Calculated properties

Compound  Space group  Case  Functional  ⁷⁵As nuclear quadrupole coupling constant [MHz]  Nuclear quadrupole coupling asymmetry η  ∫(ρ↑ − ρ↓) dV over the atom's Voronoi cell [electrons]  Nd↑ − Nd↓ in the atom's PAW sphere [electrons]
zinc-blende GaAs  F-43m  W_i, charge +2, spin 1, about C3v symmetry, nucleus: As with 4 Ga at 2.46 to 2.55 Å and 1 W at 2.85 Å, 2.85 Å from the atom with the most spin, mean of 3 alike  HSE06  61.9  0.07  0.021  0.002